Sr2PdAg(110) surface [No. 225] (thickness t = 10.6 Å) was studied in GGA-PBEsol, where its E_surf equals 0.57 J m⁻².
A neutral Ni monovacancy (next to 1 Cu and 11 Ni) in Ni8Cu [No. 139] (27-site supercell, μ_Ni at the Ni-rich limit) was studied in GGA-PBEsol, where its E_f equals 1.67 eV.
A neutral Se monovacancy (next to 3 Hg and 1 Mg) in ordered Mg0.5Hg0.5Se [No. 31] (relative to the pure elements, supercell of 32 atoms) was studied in r²SCAN+D4, where its E_f equals 1.99 eV.
Within GGA-PBEsol, the neutral O self-interstitial in MgH4O2Br2 [No. 12] (relative to the pure elements, supercell of 27 atoms) (remark: doubtful) is found to have an E_f of 0.67 eV.